Relaxed structures from a DFT study of the reaction AlMe2Cl → AlMeCl* + Me* (dissociative adsorption) on bare Si(100), with buckled dimers (p(2×2))

They can include metastable forms, forms that only their symmetry keeps from distorting, and reference structures, such as a clean host or a free molecule. Many lattices were held, and may come from another functional. Learned potentials proposed many of the starting structures, and made any amorphous part.

A slab (1 Al, 2 C, 1 Cl, 22 H and 56 Si atoms), relaxed in r2SCAN+rVV10 with the first 32 atoms held:
82
Lattice="10.8715 0 0 0 10.8715 0 0 0 27.5" pbc="T T F"
H 0.814 0.797 6.007
H 6.227 0.815 6
H 1.92 1.904 6.007
H 7.338 1.927 6
H 3.515 3.532 6.007
H 8.969 3.509 6
H 4.622 4.638 6.007
H 10.08 4.62 6
H 6.25 6.233 6.007
H 0.791 6.251 6
H 7.356 7.339 6.007
H 1.903 7.362 6
H 3.533 8.945 6
H 8.951 8.968 6.007
H 4.644 10.056 6
H 10.057 10.074 6.007
Si 0 0 6.928
Si 5.436 0 6.928
Si 2.718 2.718 6.928
Si 8.154 2.718 6.928
Si 0 5.436 6.928
Si 5.436 5.436 6.928
Si 2.718 8.154 6.928
Si 8.154 8.154 6.928
Si 4.077 1.359 8.287
Si 9.513 1.359 8.287
Si 1.359 4.077 8.287
Si 6.795 4.077 8.287
Si 4.077 6.795 8.287
Si 9.513 6.795 8.287
Si 1.359 9.513 8.287
Si 6.795 9.513 8.287
Si 8.143 0.01 9.646
Si 5.478 2.673 9.639
Si 10.828 2.762 9.643
Si 2.705 5.445 9.644
Si 8.176 5.418 9.639
Si 0.036 8.113 9.642
Si 5.394 8.197 9.637
Si 2.726 10.867 9.646
Si 1.338 1.387 10.91
Si 4.096 4.053 10.9
Si 6.783 6.81 10.88
Si 9.525 9.492 10.913
Si 6.818 1.345 11.094
Si 9.498 4.092 11.105
Si 1.366 6.771 11.089
Si 4.059 9.533 11.09
Si 2.719 2.724 12.242
Si 5.474 5.406 12.186
Si 8.163 8.125 12.217
Si 0.004 10.869 12.234
Si 5.428 0.013 12.495
Si 8.146 2.721 12.511
Si 10.868 5.444 12.516
Si 2.704 8.157 12.48
Si 6.673 4.132 13.743
Si 4.188 6.729 13.655
Si 6.838 9.409 13.72
Si 9.664 1.366 13.763
Si 4.085 1.516 13.774
Si 1.356 3.935 13.777
Si 9.453 6.914 13.75
Si 1.219 9.511 13.767
Si 2.03 0.699 14.501
Si 3.426 4.705 14.518
Si 8.904 10.163 14.489
Si 7.688 5.894 14.945
Si 5.961 7.59 14.94
Si 0.45 2.269 15.211
Si 5.04 3.163 15.199
Si 10.43 8.563 15.178
H 8.952 4.717 16.736
C 8.14 5.451 16.723
H 7.285 5.011 17.246
Al 5.14 7.717 17.216
H 8.48 6.336 17.271
Cl 3.261 6.753 17.425
H 6.963 8.834 18.63
C 6.004 8.348 18.828
H 5.367 9.048 19.377
H 6.189 7.499 19.496

A slab (1 Al, 2 C, 1 Cl, 22 H and 56 Si atoms), relaxed in r2SCAN+rVV10 with the first 32 atoms held:
82
Lattice="10.8715 0 0 0 10.8715 0 0 0 27.5" pbc="T T F"
H 0.814 0.797 6.007
H 6.227 0.815 6
H 1.92 1.904 6.007
H 7.338 1.927 6
H 3.515 3.532 6.007
H 8.969 3.509 6
H 4.622 4.638 6.007
H 10.08 4.62 6
H 6.25 6.233 6.007
H 0.791 6.251 6
H 7.356 7.339 6.007
H 1.903 7.362 6
H 3.533 8.945 6
H 8.951 8.968 6.007
H 4.644 10.056 6
H 10.057 10.074 6.007
Si 0 0 6.928
Si 5.436 0 6.928
Si 2.718 2.718 6.928
Si 8.154 2.718 6.928
Si 0 5.436 6.928
Si 5.436 5.436 6.928
Si 2.718 8.154 6.928
Si 8.154 8.154 6.928
Si 4.077 1.359 8.287
Si 9.513 1.359 8.287
Si 1.359 4.077 8.287
Si 6.795 4.077 8.287
Si 4.077 6.795 8.287
Si 9.513 6.795 8.287
Si 1.359 9.513 8.287
Si 6.795 9.513 8.287
Si 8.146 0.006 9.647
Si 5.479 2.686 9.643
Si 10.828 2.757 9.643
Si 8.171 5.409 9.638
Si 2.713 5.451 9.643
Si 0.049 8.108 9.636
Si 5.391 8.198 9.639
Si 2.716 10.868 9.647
Si 1.321 1.375 10.92
Si 4.104 4.074 10.916
Si 6.784 6.805 10.878
Si 9.553 9.493 10.901
Si 6.814 1.349 11.085
Si 9.493 4.083 11.102
Si 1.381 6.775 11.09
Si 4.047 9.533 11.087
Si 2.715 2.73 12.219
Si 5.447 5.468 12.242
Si 8.17 8.124 12.18
Si 10.849 0.012 12.263
Si 5.423 0.015 12.47
Si 8.164 2.694 12.516
Si 0.008 5.428 12.49
Si 2.69 8.176 12.502
Si 6.866 9.403 13.615
Si 4.052 1.504 13.73
Si 9.555 6.953 13.743
Si 9.623 1.303 13.801
Si 1.345 3.919 13.761
Si 6.653 4.061 13.752
Si 4.177 6.807 13.759
Si 1.175 9.501 13.782
Si 1.999 0.681 14.494
Si 3.402 4.729 14.496
Si 7.556 6.069 14.475
Si 8.695 10.243 14.817
Si 5.959 7.728 15.022
Si 0.432 2.259 15.203
Si 4.976 3.155 15.181
Si 10.414 8.582 15.263
H 4.322 10.726 16.143
Cl 7.72 10.665 16.762
C 4.338 10.187 17.098
Al 5.912 9.022 17.185
H 3.412 9.603 17.161
H 4.316 0.067 17.895
H 7.592 7.663 18.567
C 6.635 8.154 18.771
H 5.95 7.389 19.152
H 6.801 8.873 19.581

A slab (1 Al, 2 C, 1 Cl, 22 H and 56 Si atoms), relaxed in r2SCAN+rVV10 with the first 32 atoms held:
82
Lattice="10.8715 0 0 0 10.8715 0 0 0 27.5" pbc="T T F"
H 0.814 0.797 6.007
H 6.227 0.815 6
H 1.92 1.904 6.007
H 7.338 1.927 6
H 3.515 3.532 6.007
H 8.969 3.509 6
H 4.622 4.638 6.007
H 10.08 4.62 6
H 6.25 6.233 6.007
H 0.791 6.251 6
H 7.356 7.339 6.007
H 1.903 7.362 6
H 3.533 8.945 6
H 8.951 8.968 6.007
H 4.644 10.056 6
H 10.057 10.074 6.007
Si 0 0 6.928
Si 5.436 0 6.928
Si 2.718 2.718 6.928
Si 8.154 2.718 6.928
Si 0 5.436 6.928
Si 5.436 5.436 6.928
Si 2.718 8.154 6.928
Si 8.154 8.154 6.928
Si 4.077 1.359 8.287
Si 9.513 1.359 8.287
Si 1.359 4.077 8.287
Si 6.795 4.077 8.287
Si 4.077 6.795 8.287
Si 9.513 6.795 8.287
Si 1.359 9.513 8.287
Si 6.795 9.513 8.287
Si 8.146 0.006 9.646
Si 5.479 2.686 9.643
Si 10.828 2.757 9.643
Si 8.171 5.409 9.638
Si 2.713 5.45 9.643
Si 0.049 8.108 9.636
Si 5.39 8.198 9.639
Si 2.716 10.868 9.647
Si 1.322 1.375 10.92
Si 4.104 4.073 10.916
Si 6.784 6.805 10.877
Si 9.554 9.493 10.901
Si 6.814 1.349 11.085
Si 9.493 4.083 11.101
Si 1.381 6.774 11.09
Si 4.046 9.533 11.087
Si 2.715 2.729 12.221
Si 5.447 5.468 12.242
Si 8.17 8.124 12.178
Si 10.849 0.012 12.263
Si 5.423 0.015 12.47
Si 8.164 2.693 12.516
Si 0.008 5.428 12.49
Si 2.69 8.177 12.502
Si 6.867 9.404 13.613
Si 4.052 1.502 13.733
Si 9.554 6.951 13.741
Si 9.624 1.304 13.802
Si 1.344 3.918 13.761
Si 6.652 4.059 13.752
Si 4.176 6.807 13.758
Si 1.175 9.501 13.782
Si 1.997 0.681 14.495
Si 3.399 4.73 14.495
Si 7.555 6.067 14.474
Si 8.695 10.245 14.816
Si 5.96 7.728 15.018
Si 0.431 2.26 15.206
Si 4.974 3.157 15.182
Si 10.411 8.581 15.259
H 4.368 10.795 16.208
Cl 7.721 10.671 16.758
H 3.42 9.6 17.106
C 4.348 10.185 17.12
Al 5.918 9.016 17.185
H 4.295 0.003 17.969
H 7.643 7.708 18.562
C 6.657 8.139 18.759
H 6.008 7.327 19.104
H 6.767 8.845 19.59

A slab (1 Al, 2 C, 1 Cl, 22 H and 56 Si atoms), relaxed in r2SCAN+rVV10 with the first 32 atoms held:
82
Lattice="10.8715 0 0 0 10.8715 0 0 0 27.5" pbc="T T F"
H 0.814 0.797 6.007
H 6.227 0.815 6
H 1.92 1.904 6.007
H 7.338 1.927 6
H 3.515 3.532 6.007
H 8.969 3.509 6
H 4.622 4.638 6.007
H 10.08 4.62 6
H 6.25 6.233 6.007
H 0.791 6.251 6
H 7.356 7.339 6.007
H 1.903 7.362 6
H 3.533 8.945 6
H 8.951 8.968 6.007
H 4.644 10.056 6
H 10.057 10.074 6.007
Si 0 0 6.928
Si 5.436 0 6.928
Si 2.718 2.718 6.928
Si 8.154 2.718 6.928
Si 0 5.436 6.928
Si 5.436 5.436 6.928
Si 2.718 8.154 6.928
Si 8.154 8.154 6.928
Si 4.077 1.359 8.287
Si 9.513 1.359 8.287
Si 1.359 4.077 8.287
Si 6.795 4.077 8.287
Si 4.077 6.795 8.287
Si 9.513 6.795 8.287
Si 1.359 9.513 8.287
Si 6.795 9.513 8.287
Si 8.145 0.007 9.649
Si 5.48 2.679 9.642
Si 10.827 2.762 9.639
Si 2.709 5.446 9.647
Si 8.177 5.415 9.635
Si 0.034 8.111 9.645
Si 5.39 8.199 9.633
Si 2.722 10.868 9.644
Si 1.33 1.386 10.906
Si 4.092 4.05 10.911
Si 6.784 6.809 10.869
Si 9.537 9.497 10.922
Si 6.828 1.356 11.092
Si 9.497 4.091 11.101
Si 1.358 6.761 11.091
Si 4.055 9.534 11.083
Si 0.007 0 12.244
Si 2.713 2.719 12.235
Si 5.46 5.443 12.199
Si 8.135 8.136 12.215
Si 5.424 0.033 12.468
Si 8.184 2.711 12.524
Si 0.005 5.406 12.524
Si 2.686 8.161 12.466
Si 4.036 1.493 13.716
Si 4.171 6.77 13.665
Si 6.815 9.435 13.692
Si 1.232 9.544 13.731
Si 9.715 1.38 13.807
Si 1.348 3.885 13.806
Si 6.651 4.072 13.76
Si 9.506 6.931 13.762
Si 3.408 4.713 14.47
Si 8.883 10.196 14.472
Si 7.49 6.088 14.563
Si 2.222 0.499 14.826
Si 5.824 7.764 15.031
Si 4.98 3.14 15.165
Si 10.436 8.609 15.159
Si 0.516 2.212 15.316
H 2.441 7.195 16.566
Cl 3.123 10.567 16.68
Al 4.585 8.499 17.12
C 3.132 7.228 17.418
H 3.517 6.211 17.566
H 6.228 10.274 17.966
H 2.535 7.487 18.299
C 5.699 9.429 18.419
H 6.46 8.754 18.829
H 5.113 9.818 19.257

A slab (1 Al, 2 C, 1 Cl, 22 H and 56 Si atoms), relaxed in r2SCAN+rVV10 with the first 32 atoms held:
82
Lattice="10.8715 0 0 0 10.8715 0 0 0 27.5" pbc="T T F"
H 0.814 0.798 6.007
H 6.227 0.815 6
H 1.92 1.904 6.007
H 7.338 1.927 6
H 3.515 3.532 6.007
H 8.969 3.509 6
H 4.622 4.638 6.007
H 10.08 4.62 6
H 6.25 6.233 6.007
H 0.791 6.251 6
H 7.356 7.339 6.007
H 1.903 7.362 6
H 3.533 8.945 6
H 8.951 8.968 6.007
H 4.644 10.056 6
H 10.057 10.074 6.007
Si 0 0 6.928
Si 5.436 0 6.928
Si 2.718 2.718 6.928
Si 8.154 2.718 6.928
Si 0 5.436 6.928
Si 5.436 5.436 6.928
Si 2.718 8.154 6.928
Si 8.154 8.154 6.928
Si 4.077 1.359 8.287
Si 9.513 1.359 8.287
Si 1.359 4.077 8.287
Si 6.795 4.077 8.287
Si 4.077 6.795 8.287
Si 9.513 6.795 8.287
Si 1.359 9.513 8.287
Si 6.795 9.513 8.287
Si 8.145 0.009 9.644
Si 5.478 2.675 9.639
Si 10.832 2.76 9.64
Si 2.704 5.45 9.643
Si 8.165 5.426 9.642
Si 0.046 8.108 9.641
Si 5.394 8.193 9.641
Si 2.728 10.861 9.642
Si 1.343 1.381 10.905
Si 4.096 4.058 10.895
Si 6.774 6.811 10.906
Si 9.537 9.49 10.901
Si 6.813 1.341 11.092
Si 9.499 4.1 11.088
Si 1.376 6.778 11.102
Si 4.053 9.525 11.088
Si 0 0.001 12.228
Si 2.705 2.738 12.219
Si 5.417 5.449 12.219
Si 8.155 8.154 12.227
Si 8.165 2.716 12.488
Si 10.866 5.435 12.508
Si 2.718 8.158 12.508
Si 5.436 10.86 12.486
Si 4.036 1.462 13.718
Si 1.376 3.938 13.743
Si 6.689 4.114 13.72
Si 4.215 6.776 13.742
Si 9.662 1.364 13.756
Si 9.514 6.95 13.764
Si 6.792 9.367 13.753
Si 1.202 9.509 13.766
Si 1.974 0.708 14.495
Si 7.446 6.175 14.495
Si 8.848 10.179 14.491
Si 3.26 4.892 14.78
Si 4.946 3.204 15.012
Si 0.43 2.303 15.201
Si 5.854 7.722 15.192
Si 10.418 8.605 15.216
Cl 2.91 5.249 16.914
Al 4.64 3.516 17.468
H 6.285 5.481 17.73
H 2.656 1.902 17.756
C 3.56 2.137 18.327
C 6.038 4.584 18.307
H 4.124 1.205 18.443
H 6.959 3.999 18.412
H 3.238 2.448 19.327
H 5.746 4.912 19.312

A slab (1 Al, 2 C, 1 Cl, 22 H and 56 Si atoms), relaxed in r2SCAN+rVV10 with the first 32 atoms held:
82
Lattice="10.8715 0 0 0 10.8715 0 0 0 27.5" pbc="T T F"
H 0.814 0.797 6.007
H 6.227 0.815 6
H 1.92 1.904 6.007
H 7.338 1.927 6
H 3.515 3.532 6.007
H 8.969 3.509 6
H 4.622 4.638 6.007
H 10.08 4.62 6
H 6.25 6.233 6.007
H 0.791 6.251 6
H 7.356 7.339 6.007
H 1.903 7.362 6
H 3.533 8.945 6
H 8.951 8.968 6.007
H 4.644 10.056 6
H 10.057 10.074 6.007
Si 0 0 6.928
Si 5.436 0 6.928
Si 2.718 2.718 6.928
Si 8.154 2.718 6.928
Si 0 5.436 6.928
Si 5.436 5.436 6.928
Si 2.718 8.154 6.928
Si 8.154 8.154 6.928
Si 4.077 1.359 8.287
Si 9.513 1.359 8.287
Si 1.359 4.077 8.287
Si 6.795 4.077 8.287
Si 4.077 6.795 8.287
Si 9.513 6.795 8.287
Si 1.359 9.513 8.287
Si 6.795 9.513 8.287
Si 8.123 0.026 9.639
Si 5.469 2.681 9.636
Si 10.843 2.736 9.648
Si 2.697 5.463 9.631
Si 0.035 8.122 9.632
Si 2.747 10.847 9.647
Si 8.163 5.422 9.654
Si 5.408 8.192 9.651
Si 1.371 1.365 10.917
Si 4.09 4.078 10.876
Si 6.781 6.812 10.936
Si 9.52 9.516 10.879
Si 6.783 1.34 11.104
Si 9.476 4.049 11.085
Si 1.373 6.799 11.081
Si 4.098 9.541 11.112
Si 2.762 2.713 12.208
Si 5.408 5.441 12.225
Si 8.179 8.179 12.234
Si 0.037 10.823 12.212
Si 10.857 5.403 12.428
Si 8.107 2.696 12.525
Si 2.747 8.166 12.48
Si 5.441 0.038 12.577
Si 1.467 4.047 13.658
Si 4.159 6.725 13.716
Si 9.52 6.882 13.689
Si 1.324 9.592 13.722
Si 9.566 1.219 13.753
Si 3.951 1.488 13.811
Si 6.614 4.112 13.778
Si 6.836 9.37 13.825
Si 0.774 1.974 14.482
Si 7.457 6.156 14.497
Si 8.948 9.998 14.645
Si 3.014 5.144 15.037
Si 2.304 0.386 15.128
Si 4.753 3.354 15.093
Si 5.837 7.677 15.132
Si 10.695 8.367 15.089
Al 1.304 6.393 16.559
Cl 10.539 4.988 16.734
H 6.091 2.109 16.777
C 5.3 2.863 16.825
H 4.457 2.439 17.378
H 5.677 3.728 17.375
H 2.656 8.135 17.837
C 1.964 7.337 18.126
H 1.144 7.79 18.692
H 2.503 6.651 18.789

A slab (1 Al, 2 C, 1 Cl, 22 H and 56 Si atoms), relaxed in r2SCAN+rVV10 with the first 32 atoms held:
82
Lattice="10.8715 0 0 0 10.8715 0 0 0 27.5" pbc="T T F"
H 0.814 0.797 6.007
H 6.227 0.815 6
H 1.92 1.904 6.007
H 7.338 1.927 6
H 3.515 3.532 6.007
H 8.969 3.509 6
H 4.622 4.638 6.007
H 10.08 4.62 6
H 6.25 6.233 6.007
H 0.791 6.251 6
H 7.356 7.339 6.007
H 1.903 7.362 6
H 3.533 8.945 6
H 8.951 8.968 6.007
H 4.644 10.056 6
H 10.057 10.074 6.007
Si 0 0 6.928
Si 5.436 0 6.928
Si 2.718 2.718 6.928
Si 8.154 2.718 6.928
Si 0 5.436 6.928
Si 5.436 5.436 6.928
Si 2.718 8.154 6.928
Si 8.154 8.154 6.928
Si 4.077 1.359 8.287
Si 9.513 1.359 8.287
Si 1.359 4.077 8.287
Si 6.795 4.077 8.287
Si 4.077 6.795 8.287
Si 9.513 6.795 8.287
Si 1.359 9.513 8.287
Si 6.795 9.513 8.287
Si 8.128 0.018 9.644
Si 5.461 2.677 9.639
Si 10.859 2.739 9.642
Si 8.196 5.404 9.634
Si 2.697 5.456 9.643
Si 0.004 8.14 9.65
Si 5.412 8.178 9.638
Si 2.745 10.86 9.644
Si 1.378 1.377 10.928
Si 4.072 4.048 10.906
Si 6.821 6.794 10.885
Si 9.497 9.523 10.946
Si 6.789 1.343 11.089
Si 9.527 4.07 11.087
Si 1.346 6.803 11.071
Si 4.08 9.522 11.08
Si 10.87 0.032 12.236
Si 5.451 5.428 12.158
Si 2.694 2.765 12.284
Si 8.079 8.191 12.269
Si 8.195 2.669 12.468
Si 0.019 5.43 12.49
Si 2.713 8.156 12.452
Si 5.447 10.85 12.513
Si 4.169 6.699 13.589
Si 3.982 1.394 13.733
Si 6.754 4.091 13.684
Si 9.438 6.849 13.723
Si 1.324 9.608 13.725
Si 9.58 1.247 13.764
Si 1.445 4.06 13.812
Si 6.845 9.442 13.841
Si 10.118 8.925 14.513
Si 7.435 6.091 14.606
Si 4.796 3.361 14.651
Si 2.14 0.575 14.909
Si 0.443 2.278 14.998
Si 3.221 5.083 15.038
Si 5.754 7.685 15.052
Si 8.546 10.478 15.151
C 10.838 2.725 16.762
H 10.061 3.496 16.755
Al 4.02 6.802 16.77
Cl 2.447 8.28 16.775
H 10.449 1.85 17.29
H 0.829 3.112 17.311
H 5.495 5.452 18.362
C 4.688 6.181 18.489
H 3.892 5.701 19.069
H 5.08 7.014 19.082

A slab (1 Al, 2 C, 1 Cl, 22 H and 56 Si atoms), relaxed in r2SCAN+rVV10 with the first 32 atoms held:
82
Lattice="10.8715 0 0 0 10.8715 0 0 0 27.5" pbc="T T F"
H 0.814 0.797 6.007
H 6.227 0.815 6
H 1.92 1.904 6.007
H 7.338 1.927 6
H 3.515 3.532 6.007
H 8.969 3.509 6
H 4.622 4.638 6.007
H 10.08 4.62 6
H 6.25 6.233 6.007
H 0.791 6.251 6
H 7.356 7.339 6.007
H 1.903 7.362 6
H 3.533 8.945 6
H 8.951 8.968 6.007
H 4.644 10.056 6
H 10.057 10.074 6.007
Si 0 0 6.928
Si 5.436 0 6.928
Si 2.718 2.718 6.928
Si 8.154 2.718 6.928
Si 0 5.436 6.928
Si 5.436 5.436 6.928
Si 2.718 8.154 6.928
Si 8.154 8.154 6.928
Si 4.077 1.359 8.287
Si 9.513 1.359 8.287
Si 1.359 4.077 8.287
Si 6.795 4.077 8.287
Si 4.077 6.795 8.287
Si 9.513 6.795 8.287
Si 1.359 9.513 8.287
Si 6.795 9.513 8.287
Si 8.123 0.026 9.639
Si 5.469 2.681 9.636
Si 10.843 2.736 9.648
Si 2.697 5.463 9.631
Si 0.035 8.122 9.632
Si 2.748 10.847 9.647
Si 8.162 5.422 9.654
Si 5.408 8.191 9.652
Si 1.372 1.364 10.917
Si 4.09 4.078 10.876
Si 6.782 6.812 10.936
Si 9.521 9.516 10.879
Si 6.783 1.34 11.104
Si 9.476 4.049 11.085
Si 1.373 6.799 11.081
Si 4.098 9.54 11.112
Si 2.763 2.712 12.207
Si 5.408 5.441 12.226
Si 8.18 8.178 12.234
Si 0.037 10.822 12.212
Si 10.857 5.404 12.427
Si 8.108 2.696 12.524
Si 2.746 8.166 12.481
Si 5.441 0.038 12.576
Si 1.467 4.045 13.655
Si 4.16 6.726 13.717
Si 9.522 6.883 13.691
Si 1.323 9.591 13.724
Si 9.566 1.219 13.752
Si 3.951 1.486 13.811
Si 6.614 4.111 13.778
Si 6.837 9.371 13.825
Si 0.775 1.972 14.481
Si 7.458 6.156 14.494
Si 8.949 9.998 14.644
Si 3.015 5.14 15.034
Si 2.305 0.385 15.13
Si 4.754 3.352 15.092
Si 5.84 7.677 15.131
Si 10.695 8.367 15.096
Al 1.308 6.371 16.566
Cl 10.537 4.971 16.719
H 6.088 2.111 16.782
C 5.298 2.866 16.826
H 4.453 2.448 17.38
H 5.677 3.734 17.373
H 2.652 8.106 17.854
C 1.977 7.294 18.142
H 1.166 7.721 18.738
H 2.543 6.6 18.773

A slab (1 Al, 2 C, 1 Cl, 22 H and 56 Si atoms), relaxed in r2SCAN+rVV10 with the first 32 atoms held:
82
Lattice="10.8715 0 0 0 10.8715 0 0 0 27.5" pbc="T T F"
H 0.814 0.798 6.007
H 6.227 0.815 6
H 1.92 1.904 6.007
H 7.338 1.927 6
H 3.515 3.532 6.007
H 8.969 3.509 6
H 4.622 4.638 6.007
H 10.08 4.62 6
H 6.25 6.233 6.007
H 0.791 6.251 6
H 7.356 7.339 6.007
H 1.903 7.362 6
H 3.533 8.945 6
H 8.951 8.968 6.007
H 4.644 10.056 6
H 10.057 10.074 6.007
Si 0 0 6.928
Si 5.436 0 6.928
Si 2.718 2.718 6.928
Si 8.154 2.718 6.928
Si 0 5.436 6.928
Si 5.436 5.436 6.928
Si 2.718 8.154 6.928
Si 8.154 8.154 6.928
Si 4.077 1.359 8.287
Si 9.513 1.359 8.287
Si 1.359 4.077 8.287
Si 6.795 4.077 8.287
Si 4.077 6.795 8.287
Si 9.513 6.795 8.287
Si 1.359 9.513 8.287
Si 6.795 9.513 8.287
Si 5.478 2.664 9.63
Si 10.842 2.758 9.645
Si 8.19 5.419 9.636
Si 2.698 5.454 9.637
Si 0.026 8.113 9.648
Si 5.394 8.199 9.637
Si 2.722 0.006 9.651
Si 8.144 10.869 9.65
Si 1.342 1.394 10.941
Si 4.073 4.032 10.868
Si 6.792 6.807 10.871
Si 9.509 9.474 10.941
Si 6.815 1.334 11.088
Si 9.528 4.105 11.099
Si 1.367 6.787 11.091
Si 4.053 9.539 11.083
Si 5.434 5.419 12.115
Si 10.864 10.863 12.241
Si 2.684 2.786 12.27
Si 8.091 8.141 12.282
Si 5.415 0.015 12.498
Si 8.182 2.707 12.464
Si 0.035 5.436 12.536
Si 2.712 8.168 12.477
Si 6.691 4.109 13.64
Si 4.177 6.682 13.579
Si 4.039 1.513 13.738
Si 9.667 1.376 13.759
Si 9.546 6.947 13.787
Si 6.745 9.405 13.809
Si 1.228 9.529 13.766
Si 1.462 4.034 13.855
Si 1.99 0.727 14.512
Si 7.509 6.114 14.454
Si 8.829 10.203 14.494
Si 4.909 3.33 14.986
Si 3.261 5.081 15.047
Si 5.805 7.607 15.052
Si 0.449 2.319 15.181
Si 10.409 8.651 15.179
H 6.24 1.957 16.584
C 5.505 2.761 16.681
Al 4.03 6.783 16.795
Cl 2.727 8.503 16.781
H 5.968 3.588 17.225
H 4.664 2.39 17.273
H 5.517 5.534 18.497
C 4.669 6.224 18.55
H 3.87 5.725 19.109
H 4.987 7.097 19.13
